We ran r2SCAN+U on monoclinic Fe₅O₇ [Cm, monoclinic] and found that its m*h,b is 2.8 mₑ and its effective mass of holes in the a direction is 40 mₑ.

We ran r2SCAN+U on rhombohedral Sr₃Fe₂O₈ [R3̄m, rhombohedral] and found that its mh* (ab plane) is 18 mₑ and its hole eff. mass (c direction) is 1.2 mₑ.

When CrVO4 [Pmn21] is calculated with r2SCAN+U, the effective mass of holes in the a direction is 1.7 mₑ, the hole eff. mass (c direction) is 2.0 mₑ and the m*h,b is 2.5 mₑ.

When trigonal NaNiInCl₆ [P3̄1c, trigonal] is calculated with r2SCAN+U, the mh* (ab plane) is 4.5 mₑ.